[HSE06 ΔSCF on r2SCAN geometries] indium gallium zinc oxide in No. 10, defect pair of a Mg dopant on a Zn site and an O interstitial, Ga and Zn ordered in rows, charge +2, atom: In with 6 O at 2.06 to 2.37 Å, 2.3 Å from the defect (remark: such values missed their lab check, which had only other elements): In 3d XPS chemical shift vs. the equivalent site in the defect-free crystal = 0.93 eV, ΔEB(In 3d) relative to the perfect-crystal In site average = 0.90 eV
[PBEsol ΔSCF on HSE06 geometries] amorphous InGaZnO₄ capped with amorphous HfO₂, In atom (bonded to 5 O at 2.06 to 2.28 Å; 4.1 Å from the defect's centre; 2.5 Å into the amorphous InGaZnO4 from the interface) at an O vacancy with added H (charge +3; 0.2 Å into the amorphous InGaZnO4 from the interface) in a stack (remark: atoms' shifts narrowly missed their lab check; one small model of the interface; includes a wider rearrangement of the stack; atoms move off their sites; the passivant doesn't stay bonded at the defect): In 3d chemical shift from the average binding energy in the bulk-like region of the amorphous InGaZnO₄ in the absence of the defect = 0.45 eV, initial-state term of the In 3d XPS chemical shift, measured from the mean peak position within the amorphous InGaZnO₄ layer of the model without the defect = 0.45 eV, ΔBE(In 3d), final-state component, w.r.t. avg. BE inside defect-free a-InGaZnO₄ = 0.00 eV